DFT results

[RPBE//rev-vdW-DF2] SiClCH₃ on Si-terminated tetragonal MoSi₂(112) (remark: the same calculation in rev-vdW-DF2 missed its lab check): formation energy relative to CH₄(g), SiH₄(g), HCl(g) and H₂(g) = -0.52 eV